Simulation summary

ordered Hf₀.₅Zr₀.₅Ge₀.₅Si₀.₅O₄ [Pm] by vdW-DF2 (remark: doubtful: the cell and its end members may not have kept one structure) -> energy of mixing ΔE_mix (reference states: Hf₂GeSiO₈ and Zr₂GeSiO₈, both in space group Pm) 0.477 meV atom⁻¹